Calculations on orthorhombic HfTaNb3 in Cmcm with r2SCAN meta-GGA yield a 400–700 nm absorption cross section per volume of a sphere in water in the small-particle limit of 17 μm²/μm³ and a 700–1350 nm absorption cross section per volume of a sphere in water in the small-particle limit of 3.2 μm²/μm³.